Simulation summary

trigonal HfS2(0001) grown on cubic PbS(111) was studied in r2SCAN+rVV10 with HSE06 band edges (remark: this method missed its lab check), where its conduction band lineup (HfS2 measured from PbS) equals -0.22 eV.